formula, space group, system, method, remark, result
Cs2CuBrCl6, I4/mmm, "(100) facet, 15.0 Å thin film", DFT-r2SCAN, -, electron affinity (EA) 6.13 eV
ordered Hf0.5Ti0.5Te2, P-3m1, "As-for-Te substitution (site 2 of 4), sublattice concentration 1/24", r2SCAN+D3(BJ), -, N(E) within ~0.4 eV of E_F 0.313 states/eV per atom
Ti2V2C3, C2/m, "(001) facet, 4.9 Å thin film", HSE12s, doubtful: it includes the strain energy of another functional's geometry, surface energy σ 2.72 J m-2
infinite-layer CaCuO2, -, "Cd-for-Cu substitution, Cd doping level: 25%", DFT-r2SCAN, -, N(E) within ~0.4 eV of E_F 0.141 states/eV per atom
SrCa2ZnO4, Cmcm, "Ga-for-Zn substitution, Ga doping level: 25%", WC, -, calculated width of the largest electronic gap close to E_F 2.686 eV; calculated electronic gap between occupied and empty levels 0.000 eV
Ti2TaNbCo12, P4/mmm, "neutral Co vacancy defect (next to 8 Co, 2 Ta and 2 Ti), 32-atom supercell", DFT-PBEsol, -, N(E) within ~0.4 eV of E_F 1.287 states/eV per atom; spin polarisation near the Fermi level -11.53 %; net spin magnetic moment per cell 4.515 μB; maximum site-projected spin moment 0.598 μB
La2RuN3, Immm, "neutral N vacancy defect (next to 2 Ru), 30-atom cell, chemical potentials of the pure elements", BLYP, doubtful: it includes the strain energy of another functional's geometry, formation energy E_f 1.79 eV
InAlPSb, Pmc21, "neutral Sb-on-In antisite, 32-atom cell, chemical potentials of the pure elements", DFT-r2SCAN, -, formation energy E_f 1.81 eV
Sc4Ru3Ga, R-3m, "neutral Sc vacancy defect (next to 1 Ga, 7 Ru and 6 Sc), 32-atom cell, chemical potentials of the pure elements", r2SCAN-L, doubtful: it includes the strain energy of another functional's geometry, formation energy E_f 2.22 eV
Heusler FeCo2Ge, -, "Mn-for-Ge substitution, sublattice concentration 1/8", DFT-r2SCAN, -, cell length a 5.702 Å; average distance from the impurity site to the 8 nearest atoms 2.478 Å; change in average atomic volume -0.095 %
MgLaPd2Al, P4/nmm, "(100) facet, 10.7 Å thin film", DFT-r2SCAN, -, mean nearest-neighbour (NN) spacing 2.664 Å; slab thickness between the outermost nuclei 8.833 Å; minimum interatomic distance 2.445 Å
BaGa2Si2, Cmcm, -, SevenNet-l3i5 (machine-learned potential), -, ΔH_f -0.32 eV/atom